First-principles data

RPBE on rescaled rev-vdW-DF2 geometries gives substitutional B on one Si site 0.5 Å below the Si-terminated (112) surface of tetragonal MoSi2 (remark: the same calculation in rev-vdW-DF2 missed its lab check on pure metals) a substitution energy (B taken from gaseous BH3 minus 3/2 H2, Si returned to solid Si) of -0.13 eV and a segregation energy (from the like site 4.4 Å deep, negative if this site is favored) of -1.10 eV. BEEF-vdW on rescaled rev-vdW-DF2 geometries predicts that one O-for-Al substitution 2.9 Å deep in NiAl(100) with Al termination (O relaxes off the site) (remark: the same calculation in rev-vdW-DF2 missed its lab check on pure metals; the clean slab may be magnetic; run without spin, though it may be magnetic; metastable, as a structure with a displaced host atom lies lower) has a substitution energy (O taken from gaseous H2O minus H2, Al returned to solid Al) of 2.48 eV.